First-principles data

At the RPBE//rev-vdW-DF2 level, the elementary step HCOOH* + Cl* → HCOO* + HCl* on Mo(111) (remark: freeing the products takes more than this barrier; no saddle, and the path may rise further; a reactant or product has no intact minimum) shows a proposed-path barrier height with the reactants adsorbed far apart as the zero of energy of 1.07 eV.